DFT results

At the PBE level, magnesium-site lithium (Li_Mg) (site 2 of 2) in Mg₄GeSiO₈ [P3m1] (substituted fraction x = 1/8) shows a unit-cell edge length a of 6.101 Å, a cell parameter along the c axis of 4.912 Å, an average distance from the dopant site to its 6 nearest neighbors of 2.297 Å and a relative change in volume per atom of 2.259 %. According to PBE, the (1 0 0) AlBP₂ surface [C2/m] (slab thickness = 11.8 Å) has a theoretical energy band gap of 0.00 eV. At the PBE+D3(BJ) level, a 2D form of CdI2-type magnesium bromide (layer count 1) shows a mean nearest-neighbor separation of 2.677 Å, a vertical distance between the top and bottom atoms of 3.035 Å and a unit-cell edge length a of 3.820 Å. According to optB88-vdW, Si₇C [P4̄3m] has a DOS within ~0.4 eV of EF of 0.068 states/eV per atom and an alloy formation energy referenced to the Fd3̄m phases of carbon and silicon of 168.1 meV/atom.